First-principles data

[r2SCAN ΔSCF on r2SCAN+rVV10 geometries] hydroxylated monoclinic HfO2(001), with 7.6 bridging OH per nm², surface O atom (bonded to H and 2 Hf; accepting an H bond from O, donating an H bond to O; 0.2 Å below the adsorbate-free surface's top heavy atom) beside reacted HCOOH (split into CHO2 (on Hf) and H (on O)), coverage 0.95 per nm² (remark: its lab check passed, but had no case like this; other products may be lower): BE(O 1s) relative to E_vac of the surface prior to adsorption (single-line experimental calibration) = 536.51 eV, ΔBE(O 1s) vs. the substrate peak = 1.20 eV, initial-state contribution to the O 1s core-level shift relative to the substrate peak = 0.40 eV, final-state term of ΔEB(O 1s) relative to the substrate peak = 0.80 eV